- orthorhombic In4GaPAs4 (Imm2, #44): DFT-PBEsol cell length a 4.202 Å, unit-cell parameter b 4.215 Å, cell length c 29.91 Å, mass density 5.390 g/cm3, mean distance to the closest neighbouring atom 2.565 Å, average nearest-neighbor distance around P (CN = 4) 2.501 Å